First-principles data

formula; space group; functional; result
In5AlP4Sb2; P3m1, trigonal; r2SCAN+D3(BJ)-ATM+SOC; computed band gap E_g 0.0 eV
NaGaIn2F6; R-3m, rhombohedral; DFT (r2SCAN); electron band mass 0.47 m_e